Computed values

r2SCAN gives the cesium mercury manganese chloride Cs$_{2}$HgMnCl$_{6}$ (#127) a heat of formation of -1.69 eV atom⁻¹. r2SCAN+U+rVV10 gives the cesium manganese chloride Cs$_{3}$Mn$_{2}$Cl$_{9}$ (#1) a heat of formation of -1.79 eV atom⁻¹. r2SCAN+rVV10 gives LiSbSe$_{2}$ (#58) a heat of formation of -0.67 eV atom⁻¹. r2SCAN predicts that Ta2VSn (P42/mmc) has a heat of formation of -0.05 eV atom⁻¹. r2SCAN+rVV10 predicts that the rubidium silver scandium fluoride RbAgScF$_{6}$ (#119) has a heat of formation of -3.00 eV atom⁻¹. r2SCAN+rVV10 predicts that Pb7Cu2O8Br2 (Cm) has a heat of formation of -1.10 eV atom⁻¹. r2SCAN+U predicts that the strontium chromium oxide SrCr$_{2}$O$_{4}$ (#227) has a heat of formation of -2.52 eV atom⁻¹. r2SCAN gives InOF (#70) a heat of formation of -2.24 eV atom⁻¹. r2SCAN+rVV10 predicts that Te2Cl (Cm) has a heat of formation of -0.33 eV atom⁻¹. HSE06 gives CaMg2Cu3As3 (R3m) a heat of formation of -0.56 eV atom⁻¹. PBEsol gives HfNbGaC (P3m1) a heat of formation of -0.66 eV atom⁻¹. r2SCAN predicts that intermetallic Li$_{3}$PtSn (#160) has a heat of formation of -0.59 eV atom⁻¹.